We ran r2SCAN+rVV10 on SrGeBi in Cmcm and found that its colour CIELAB (L*) is 74, its colour CIELAB (a*) is 7, its colour CIELAB (b*) is 2 and its colour CIELAB (C*) is 7.

When NbRuPtGa in I-4m2 is calculated with r²SCAN, the colour CIELAB (L*) is 79, the colour CIELAB (a*) is -1, the colour CIELAB (b*) is -1 and the colour CIELAB (C*) is 1.

When Zr₃NbRh₂ in P4/mmm is calculated with r²SCAN, the colour CIELAB (L*) is 80, the colour CIELAB (a*) is 2, the colour CIELAB (b*) is 8 and the colour CIELAB (C*) is 9.

We ran r²SCAN on BaCu₄Se₄ in I4/m and found that its colour CIELAB (L*) is 52, its colour CIELAB (a*) is -6, its colour CIELAB (b*) is -8 and its colour CIELAB (C*) is 10.